Calculated properties

ωB97X-D3(BJ) predicts that the gas-phase reaction Ru(cymene) + Si(OH)3(Si(OH)3) → Ru(Si(OH)3)2(cymene) (second reactant: a molecular model of an oxygen vacancy, which is an Si-Si bond; surface modeled: silica; cymene: p-cymene) (remark: the new group bends back onto the metal, which a surface may not allow) has a Hirshfeld atomic charge q(Ru) in the product of 0.17 e.
ωB97X-D3(BJ) predicts that the gas-phase oxidative addition Ru(C2H5)Cp(CO) + PH3 → RuH(C2H5)(PH2)Cp(CO) has a Hirshfeld atomic charge q(Ru) in the product of 0.33 e.
ωB97X-D3(BJ) gives the gas-phase oxidative addition Ru(acac)2(CO) + CH3CH2I → Ru(C2H5)(acac)2I(CO) (acac: acetylacetonate) (remark: the path may end in a higher isomer of the product) a Hirshfeld atomic charge q(Ru) in the product of 0.48 e.